Simulation summary

RhLiNa2H6 (#164) by r2SCAN => computed smallest direct gap 3.439 eV
Li2SOH2 (#31) by r2SCAN => computed smallest direct gap 3.793 eV